DFT results

formula  space group  case  method  electronic density of states near the Fermi level (within about 0.2 eV) [states/eV per atom]
PdAuAg4  C2/m  (100) surface, 17.0 Å film  DFT-PBEsol  0.280
La5Se4S  I4/mmm  (110) surface, 12.0 Å film  DFT (LDA)  0.559